{"compound": "copper", "space_group": "Fm-3m, No. 225", "system": "Mo randomly substituted for Cu, 2.9 per 100 lattice sites, begun with parallel moments, atoms at rest, averaged over directions", "method": "LDA + Kubo-Greenwood on PBEsol geometries", "remark": "over 15% unsure, as the sampled cells differ; relaxed without spin", "spin-up residual resistivity (spin parallel to the initial moments) [micro-ohm cm]": 82, "residual resistivity ρ_↓ of the spin channel antiparallel to the initial magnetic moments [micro-ohm cm]": 82}
{"compound": "clean GaAs(110) surface", "system": "I atom (in H2ISi; bonded to Si) of reacted SiH2I2 (split into H2ISi (on As) and I (on Ga)), coverage 0.74 per nm²", "method": "HSE06 ΔSCF on r2SCAN+rVV10 geometries", "remark": "its lab check passed, but had no case like this; other products may be lower", "binding energy Eb of the iodine 3d5/2 level with respect to the vacuum level of the surface without adsorbates (calibrated to one measured line) [eV]": 625.44}
{"compound": "alpha-quartz SiO2", "space_group": "P3221", "system": "Ga on Si's site next to Zr on Si's site, net spin 1 μB at charge 0 and 0 μB at charge -1", "method": "HSE", "remark": "the pair isn't bound at some charges", "acceptor ionization energy (0/1-) [eV]": 1.66, "(0/1-) CTL below the CBM [eV]": 6.16}
{"compound": "bare (010)-oriented β-Ga2O3 surface", "system": "surface Ga atom (bonded to 3 O, and to I of the adsorbate; 0.1 Å below the adsorbate-free surface's top heavy atom; one of 2 alike) beside reacted SiH2I2 (split into SiH2 (on O) and 2 × I (on Ga)), coverage 0.73 per nm²", "method": "HSE06 ΔSCF on r2SCAN+rVV10 geometries", "remark": "its lab check passed, but had no case like this; the surface is metastable, as it has a lower form; other products may be lower", "gallium 2p3/2 core-electron binding energy shift (ΔCEBE) from the same level in the substrate [eV]": 0.43}
{"compound": "galena (lead(II) sulfide)", "system": "Y incorporated on the Pb sublattice (YPb), in the growth that favours it most, with chemical potentials relative to the elements of -4.07 eV for Y and 0 eV for Pb", "method": "r2SCAN+rVV10 with HSE06 band edges + a hydrogenic model with r2SCAN's band mass", "remark": "not checked against measurements", "formation energy at the VBM for charge state 0 [eV]": 0.17}
{"compound": "W", "space_group": "Im-3m", "system": "free-standing 1.12 nm thick (110) film, 5 atomic layers, with 7 O atoms/nm² adsorbed in an ordered layer on the top face", "method": "r²SCAN", "O height above the topmost atom of the film [Å]": 1.16, "closest contact distance from adsorbed oxygen to any tungsten atom [Å]": 2.01}
{"compound": "vitreous HfAl2O5", "system": "one Ar atom, at one cell's bottleneck, in a ring of 4 Al, 1 Hf and 5 O atoms, centred 1.84 Å from the nearest atom of the undisturbed glass, closest contact Ar to O 2.38 Å", "method": "rev-vdW-DF2 on r2SCAN+rVV10 geometries", "remark": "not checked against measurements; a learned potential made the glass", "permeation barrier (highest point on the lowest-barrier path through the glass, relative to the free gas) [eV]": 4.83}
{"compound": "wurtzite aluminum nitride", "space_group": "P6_3mc, No. 186", "system": "Ir incorporated on the Al sublattice (IrAl), charge 0, spin 1, about C3v symmetry, nucleus: Al with 4 N at 1.88 to 1.91 Å, 3.21 Å from the atom with the most spin, mean of 3 alike", "method": "DD-PBE0 on HSE06 geometries", "²⁷Al CQ [MHz]": 2.73, "atomic spin population (Voronoi partitioning) [electrons]": 0.004}
{"compound": "gaseous YCl2(NiPr2)", "system": "name: dichloro(diisopropylamido)yttrium", "method": "G0W0@ωB97X-D3(BJ)//ωB97X-D3(BJ)", "remark": "not checked against measurements", "ionisation energy of occupied level 19, counted from the highest, degenerate levels grouped [eV]": 22.9, "ionisation energy of occupied level 20, counted from the highest, degenerate levels grouped [eV]": 23.2, "ionisation energy of occupied level 21, counted from the highest, degenerate levels grouped [eV]": 23.5, "ionisation energy of occupied level 22, counted from the highest, degenerate levels grouped [eV]": 25.6, "ionisation energy of occupied level 23, counted from the highest, degenerate levels grouped [eV]": 27.5, "ionisation energy of occupied level 24, counted from the highest, degenerate levels grouped [eV]": 32.8}
{"compound": "reaction Cu(iPr-amd)* + H* → Cu* + HiPr-amd* on Al/Cu-terminated θ-CuAl2(101)", "system": "HiPr-amd: N,N'-diisopropylacetamidine, iPr-amd: N,N'-diisopropylacetamidinate", "method": "optB88-vdW//rev-vdW-DF2", "remark": "this method puts whole depositions too far uphill", "ΔrE for separately adsorbed species [eV]": 0.41}
{"compound": "cubic yttria", "system": "Y vacancy complexed with F incorporated on the O sublattice (VY–FO), charge -1, spin 1/2, on the Y site with 6 O at a mean 2.28 Å, about C1 symmetry, nucleus: F with 3 Y at 2.26 to 2.41 Å, part of the defect, 5.05 Å from the atom with the most spin", "method": "HSE", "remark": "this charge is never the stable one; in a test radical the isotropic part was over 25% off the all-electron value", "¹⁹F principal hyperfine coupling constant (smallest in magnitude) [MHz]": -0.53, "intermediate-magnitude principal value of the ¹⁹F hyperfine tensor [MHz]": -0.55, "¹⁹F principal hyperfine coupling constant (largest in magnitude) [MHz]": 1.11, "core-polarization contribution to the isotropic ¹⁹F hyperfine constant [MHz]": 0.01}
{"compound": "iron", "space_group": "Im-3m, No. 229", "system": "in shear on (110) along [001], other stresses relaxed", "method": "r²SCAN", "remark": "functionals differ widely for this metal; past the first instability in PBEsol", "Cauchy shear stress at 22.7% shear strain [GPa]": 15.0, "Cauchy shear stress at 24.5% shear strain [GPa]": 14.8, "Cauchy shear stress at 28% shear strain [GPa]": 14.1}
{"compound": "atomic I surface species on the Al-terminated (100) face of NiAl", "method": "rev-vdW-DF2", "ΔZPE of adsorption [eV]": 0.01, "q_Bader(ads) [e]": -0.73, "adsorption-induced work function change at a coverage of one adsorbate per 1.0 nm² [eV]": 0.03, "maximum harmonic vibrational wavenumber of the adsorbate [cm⁻¹]": 108}
{"compound": "reactant-side complex in the gas-phase protolytic ligand exchange PtCl2(CO)2 + CH3C(O)OH → Pt(CH3C(O)O)Cl(CO)2 + HCl", "system": "singlet", "method": "ωB97M-V//ωB97X-D3(BJ)", "remark": "not checked against measurements", "relative enthalpy ΔH at 298 K (isolated reactants taken as zero) [kJ mol⁻¹]": -39.2}
{"compound": "the reaction Al(CH3CH(CH2)CH3)2* + NiCl2* → Al(CH3CH(CH2)CH3)2Cl* + NiCl* on Al-terminated Ni2Al3(10-11)", "method": "optB88-vdW//rev-vdW-DF2", "remark": "this method puts whole depositions too far uphill", "ΔrE for separately adsorbed species [eV]": -0.16}
{"compound": "C", "space_group": "Fd-3m", "system": "interstitial C next to interstitial H, net spin 1 μB at charge 0 and 0 μB at charge -1", "method": "HSE", "generalized coordinate change ΔQ, charge states 0/-1 [amu^½ Å]": 0.25, "maximum displacement of any atom between the q = 0 and q = -1 geometries [Å]": 0.02}
{"compound": "solid Fe(C4H6O2)(CO)4 (C4H6O2 has SMILES C=CC(=O)OC)", "system": "molecular crystal, space group P21/c, 4 formula units per primitive cell", "method": "r2SCAN-D4//rev-vdW-DF2", "remark": "the same calculation in rev-vdW-DF2 missed its lab check on differences between like compounds", "electronic sublimation energy (no vibrational corrections) [kJ mol⁻¹]": 88.9, "estimated sublimation enthalpy ΔH_sub at 298 K (static ΔE_sub − 2RT) [kJ mol⁻¹]": 84.0, "static sublimation energy (D4 dispersion term only) [kJ mol⁻¹]": 47.8}
{"compound": "amorphous In-Ga-Zn oxide (In:Ga:Zn = 10:1:1)", "system": "60 In atoms, defect-free, quenched sample 7", "method": "LAK on r2SCAN geometries", "remark": "such values missed their lab check, which had only other elements; a learned potential made the glass", "overall mean magnitude of the ¹¹⁵In NMR quadrupolar coupling C_Q [MHz]": 211, "mean absolute ¹¹⁵In C_Q of the 31 InO5 sites [MHz]": 214, "mean absolute ¹¹⁵In C_Q of the 29 InO6 sites [MHz]": 208}
{"compound": "the aqueous cleavage of the Si-O bond of Si(OH)3-OSi(OH)3 (a cluster model of SiO2) by H3PO4", "system": "2 further explicit waters, etchant at 1 mol/L, associative path", "method": "ωB97M-V/C-PCM//B3LYP-D4", "remark": "this method missed its lab check", "Gibbs free energy of activation ΔG‡ at 25 °C for the greatest climb from the reactants or any previously reached minimum [kJ mol⁻¹]": 67.5, "log10 k (Eyring, per bond, k in s⁻¹, 25 °C, 1 M etchant)": 1.0}
{"compound": "bare tetragonal SrTiO3(001), SrO-ended", "system": "ordered monolayer of the sulfonic acid C4H10O3S (R-SO3H → RSO3* + H*, R = butyl, H* on a surface anion), 3.3 molecules per nm², 1 per cell", "method": "rev-vdW-DF2", "remark": "this kind of calculation missed its lab check", "monolayer thickness (top atom of the uncoated surface to top atom of the molecules, excluding H) [Å]": 5.3}
{"compound": "α-aluminum oxide", "space_group": "R-3c, No. 167", "system": "O vacancy complexed with Y incorporated on the Al sublattice (VO–YAl), charge +1, spin 1/2, about C1 symmetry, nucleus: O with 4 Al at 1.91 to 1.98 Å, 4.24 Å from the atom with the most spin", "method": "DD-PBE0 on HSE06 geometries", "isotropic part of the ¹⁷O hyperfine tensor [MHz]": -24.4, "anisotropic ¹⁷O hyperfine coupling constant b (A∥ = a + 2b) [MHz]": -4.25, "¹⁷O quadrupole coupling constant [MHz]": 2.90, "atomic spin population (Voronoi partitioning) [electrons]": 0.033}
{"compound": "the aqueous cleavage of the Ge-O bond of Ge(OH)-OGeOH (a cluster model of GeO) by HF with H3O⁺", "system": "3 further explicit waters, etchant at 1 mol/L, its parts already together, associative path", "method": "r2SCAN-D4/SMD//B3LYP-D4", "remark": "this method missed its lab check", "Gibbs free energy of activation ΔG‡ at 25 °C for the greatest climb from the reactants or any previously reached minimum [kJ mol⁻¹]": 28.7, "log10 of the per-bond transition state theory rate in s⁻¹ at 25 °C with 1 M preformed etchant complex": 7.8}
{"compound": "clean Si(001)-2×1", "system": "reaction Ge2H6(g) → Ge2H5* + H* (dissociative adsorption) at neighbouring atoms of two dimers in one row (bare Ge and bare Ge), 2.36 nm² cell", "method": "HSE06-D3(BJ)//r2SCAN+rVV10", "remark": "not checked against measurements", "reactant adsorption energy (negative if bound) [eV]": -0.89}
{"compound": "amorphous In-Ga oxide (In:Ga = 1:2)", "system": "Ga atom (bonded to 4 O at 1.83 to 1.91 Å), defect-free, quenched sample 7", "method": "r2SCAN with semicore states", "remark": "such values missed their lab check; a learned potential made the glass", "⁷¹Ga quadrupolar coupling constant C_Q [MHz]": 18.0}
{"compound": "polar orthorhombic HfO2 doped with 3.12% Mg (cation-site basis) with both compensating (1.56%) and uncompensated (1.56%) vacancies on the O sites", "system": "stress-free, one quasi-random Hf31MgO62 cell, uniform polarization reversal through the tetragonal structure", "method": "r²SCAN", "remark": "the same calculation in r2SCAN+rVV10 missed its lab check; real films switch at far lower fields", "intrinsic coercive field from the maximum slope of the switching path, forward [MV/cm]": 17.2, "ideal coercive field from the steepest point of the switching energy profile, backward [MV/cm]": 14.2}
{"compound": "HfN", "space_group": "Fm-3m", "system": "free-standing 0.39 nm thick (111) film, 3 atomic layers, both faces Hf-terminated", "method": "r²SCAN", "remark": "magnetic here, unlike the bulk, perhaps spuriously", "relaxed interlayer spacing d_1,2 (layers numbered from the top) [Å]": 1.244, "relaxed interlayer spacing d_2,3 (layers numbered from the top) [Å]": 1.244}
{"compound": "Ru(CH2CHCHCH2)(PhEt) adsorbed on Ru(10-15) precovered with 11.8 H per nm²", "system": "1.69 nm² cell, PhEt: ethylbenzene", "method": "RPBE//rev-vdW-DF2", "remark": "the same calculation in rev-vdW-DF2 missed its lab check on clean surfaces; an adsorbate's ring lies on the surface, and has nearly left its metal", "ΔE_ads (negative for stable adsorption) [eV]": 0.04, "coverage-induced change in adsorption energy from the clean surface (positive if weaker) [eV]": 1.80}
{"compound": "rutile SnO2", "space_group": "P42/mnm", "system": "Cd on Sn's site, charge 0, spin 1, about D2h symmetry", "method": "DD-PBE0 on HSE06 geometries", "remark": "such values missed their lab check; not corrected for spin contamination; values under 150 MHz may be the supercell's", "electron spin dipole-dipole part of the fine-structure parameter D [MHz]": -954, "absolute value of the rhombic ZFS parameter E (spin-spin part) [MHz]": 8}
{"compound": "vacuum-separated HfO2 (111) slab containing 6 cation planes and constructed from the non-centrosymmetric orthorhombic structure (space group Pca2_1)", "system": "polar axis c, with 1 × (OH⁻ added on the positive face and H⁺ added on the negative face), doped with 2 Gd for Hf and 1 O vacancy per 45 Å² cell, dopants in the outermost cation layer at the polarization's negative face", "method": "LDA on r2SCAN+rVV10 geometries", "remark": "not checked against measurements; includes a lasting rearrangement of the host; sensitive to the arrangement of H", "change in E_vac(positive polar face) − E_vac(negative polar face) due to doping [eV]": 0.95}
{"compound": "amorphous In-Ga mixed oxide with a molar In-to-Ga ratio of 2:1", "system": "O atom (bonded to 2 In and 1 Ga; to 4 In without the defect; 3.55 Å from the defect) at interstitial H (charge -1; as a hydroxyl; nearest metals In at 2.4 Å, In at 2.5 Å, In at 2.5 Å, In at 2.6 Å and Ga at 3.0 Å)", "method": "HSE06 on r2SCAN geometries", "remark": "such values missed their lab check; a learned potential made the glass; metals trap two of the electrons, and in HSE06 such forms are almost never as stable as charge +1; includes a lasting rearrangement of the glass", "C_Q(¹⁷O) [MHz]": 4.58}
{"compound": "outward hopping of atomic O at the Pt(111) facet", "system": "the most weakly bound atom of an adsorbed layer of 4.2 O atoms/nm² (2 per cell), with the others left on the surface, from its most stable site up to 2.15 Å deep to that on the surface", "method": "rev-vdW-DF2 + harmonic transition-state theory", "remark": "not checked against measurements", "log₁₀ rate constant (s⁻¹) at 200 °C": 11.4, "log₁₀ rate constant (s⁻¹) at 300 °C": 11.7, "log₁₀ rate constant (s⁻¹) at 400 °C": 11.9}
{"compound": "a 6-layer stack of MoS2 in AbA BcB CaC BcB AbA BcB stacking", "system": "sites lettered from the bottom, anions in capitals", "method": "r2SCAN+rVV10", "cell parameter a (kept at the isolated-layer value) [Å]": 3.171, "ΔV (top vacuum − bottom vacuum) [mV]": -54.2, "P_2D (out of plane, positive upward) [pC/m]": -0.480}